intermetallic YAu5 (P4/mmm) by MS2 => calculated band gap Eg 0.00 eV
intermetallic NiIn2 (P4/mmm) by r²SCAN => volumetric mass density 8.159 g/cm³, mean nearest-neighbor separation 2.673 Å, cell parameter a 4.444 Å, unit-cell edge length c 2.971 Å, Ni-site bond length averaged over the 10 nearest neighbours 2.733 Å
ScY2AlN4 (scandium yttrium aluminum nitride) (I-4) by GGA-PBEsol => directionally averaged hole effective mass (harmonic mean) 1.405 mₑ, polycrystalline shear modulus in the Voigt-Reuss-Hill approximation 36.32 GPa, Young's modulus (Voigt–Reuss–Hill average) 100.3 GPa, elastic stiffness c11 174.1 GPa, elastic stiffness c12 126.6 GPa
intermetallic Au2CuIn (I4/mmm) by PET-OMat-S (machine-learned potential) => mean atomic volume 17.4 Å³/atom